Calculated properties

## HfSnSSe3 (space group P3m1), neutral Se-on-Sn antisite, 24-atom cell, from the pure elements
WC results
remark: doubtful: it includes the strain energy of another functional's geometry
formation energy: 1.71 eV

## ordered ScGa0.5Al0.5O3 (space group R3), neutral antisite Ga on the Sc sublattice (Ga_Sc) (site 1 of 2), 40-atom host supercell, chemical potentials taken from the elemental phases
GGA-PBE results
remark: doubtful: it includes the strain energy of another functional's geometry
formation energy: 3.97 eV

## Si2CGe (space group P3m1), neutral Ge vacancy (V_Ge) (site 3 of 3), 36-atom host supercell, chemical potentials taken from the elemental phases
LDA results
remark: doubtful: it includes the strain energy of another functional's geometry
formation energy: -0.60 eV

## CdHg2Zn2Te5 (space group Cm), neutral Te vacancy (next to 2 Hg and 2 Zn), 30-atom cell, from the pure elements
PET-OMat-S (machine-learned potential) results
formation energy: 1.69 eV

## Zr3Si3N8 (space group R3), neutral N vacancy (next to 1 Si), 28-atom cell, from the pure elements
MACE-MPA-0 (machine-learned potential) results
formation energy: 2.08 eV

## 1T-SnSe2, neutral interstitial Cu (Cu_i), in the selenium-rich limit, using a cell of 27 atoms
PBE+D3(BJ) results
formation energy: 0.39 eV

## Mg3NiF8 (space group P2/m), neutral F vacancy (V_F) (site 3 of 4), 24-atom host supercell, chemical potentials taken from the elemental phases
GGA-PBEsol results
formation energy: 4.43 eV

## K2GeAs2 (space group Ibam), neutral interstitial Li (Li_i), 30-atom host supercell, chemical potentials taken from the elemental phases
GGA-PBE results
remark: doubtful: it includes the strain energy of another functional's geometry
formation energy: 0.08 eV

## BiTeCl (space group P63mc), neutral Li interstitial, under -1% of biaxial strain in the (0001) plane (on the ordered crystal's own axes), 24-atom cell, from the pure elements
PBEsol+D3(BJ) results
remark: doubtful: it includes the strain energy of another functional's geometry
formation energy: -1.17 eV

## Y3ScIn2N6 (space group Pmmm), neutral native N interstitial (N_i), 24-atom host supercell, chemical potentials taken from the elemental phases
PET-OMat-S+D3(BJ) (machine-learned potential) results
formation energy: 1.39 eV

## ZrSi5N8 (space group I-4), neutral N vacancy (V_N) (next to 2 Si), 28-atom host supercell, chemical potentials taken from the elemental phases
LDA results
formation energy: 3.25 eV

## Ga2PAs (space group R3m), neutral Ga vacancy (next to 4 P), 32-atom cell, from the pure elements
GGA-PBEsol results
formation energy: 3.91 eV

## TiSiC2 (space group P3m1), neutral C vacancy (V_C) (site 2 of 6), 36-atom host supercell, chemical potentials taken from the elemental phases
GGA-PBEsol results
remark: doubtful
formation energy: 0.82 eV

## ordered YTa0.5Nb0.5O4 (space group C2), neutral Y vacancy (V_Y) (site 2 of 2), 24-atom host supercell, chemical potentials taken from the elemental phases
TPSS results
remark: doubtful: it includes the strain energy of another functional's geometry
formation energy: 14.86 eV

## ordered Ta0.875Nb0.125C (space group C2/m), neutral Ta vacancy (V_Ta) (site 1 of 4), 32-atom host supercell, chemical potentials taken from the elemental phases
PET-OMAD-S (machine-learned potential) results
formation energy: 4.39 eV

## Mg3Zn5O8 (space group Pm), neutral Mg-on-Zn antisite (site 2 of 5), 32-atom cell, from the pure elements
MACE-MPA-0 (machine-learned potential) results
formation energy: -2.41 eV

## PdAu4Cu3Sn4 (space group C2/m), neutral antisite Pd on the Cu sublattice (Pd_Cu) (site 1 of 3), 36-atom host supercell, chemical potentials taken from the elemental phases
r²SCAN results
formation energy: -0.76 eV

## Al2CS (space group Cm), neutral Al vacancy (V_Al) (3-fold site), -1.6% biaxial epitaxial strain on (11-20) (ordered-phase indexing), 32-atom simulation cell, elemental phases as reference
LDA results
remark: doubtful: it includes the strain energy of another functional's geometry
formation energy: 6.35 eV

## CaZrTa2O8 (space group C2), neutral Ta vacancy (site 2 of 2), 24-atom cell, from the pure elements
GGA-PBE results
remark: doubtful: it includes the strain energy of another functional's geometry
formation energy: 16.11 eV

## Sc8InGaAl2N12 (space group P-1), neutral N vacancy (V_N) (site 1 of 6), 24-atom host supercell, chemical potentials taken from the elemental phases
SevenNet-0 (machine-learned potential) results
formation energy: 2.58 eV

## CaMg14Nb (space group P-6m2), neutral Mg vacancy (V_Mg) (next to 2 Ca and 10 Mg), 48-atom host supercell, chemical potentials taken from the elemental phases
PET-MAD-S 1.6 (machine-learned potential) results
formation energy: 0.74 eV

## CsCl-type LiHg (space group Pm-3m), neutral H interstitial, 32-atom cell, Li-rich
PET-OMAD-S (machine-learned potential) results
formation energy: 0.43 eV

## B2Al3P4As (space group R3m), neutral B-on-Al antisite (site 3 of 3), 40-atom cell, from the pure elements
r²SCAN results
formation energy: 0.89 eV

## zinc-blende ZnO, neutral Zn vacancy (V_Zn), in the oxygen-rich limit, using a cell of 32 atoms
GGA-PBE results
formation energy: 2.42 eV

## SnGe2O6 (space group C2), neutral native Ge interstitial (Ge_i), 36-atom host supercell, chemical potentials taken from the elemental phases
MACE-MPA-0+D3(BJ) (machine-learned potential) results
formation energy: 1.16 eV

## monteponite (CdO), neutral interstitial H (H_i), in the cadmium-rich limit, using a cell of 32 atoms
PET-OMat-S (machine-learned potential) results
formation energy: 0.45 eV

## CaMg3H8 (space group Immm), neutral Mg vacancy (site 2 of 2), 24-atom cell, from the pure elements
PET-OMat-S (machine-learned potential) results
formation energy: 2.92 eV

## CoNiSi4 (space group P4/mmm), neutral Co vacancy (V_Co), 24-atom host supercell, chemical potentials taken from the elemental phases
r²SCAN results
formation energy: 3.21 eV

## NiCu2Al4 (space group R3m), neutral Ni-on-Al antisite (site 3 of 4), 28-atom cell, from the pure elements
MACE-MPA-0 (machine-learned potential) results
formation energy: -0.72 eV

## ordered Al0.25In0.75P (space group P-43m), neutral antisite P on the In sublattice (P_In), 32-atom host supercell, chemical potentials taken from the elemental phases
PBE+D3(BJ) results
remark: doubtful: it includes the strain energy of another functional's geometry
formation energy: 2.32 eV

## SnGe3Si2N8 (space group Pm), neutral Si interstitial, 28-atom cell, from the pure elements
PET-OMat-S (machine-learned potential) results
formation energy: 3.11 eV

## SnS2 (space group I-42d), neutral S vacancy (V_S), in the tin-rich limit, using a cell of 30 atoms
r²SCAN results
formation energy: 0.54 eV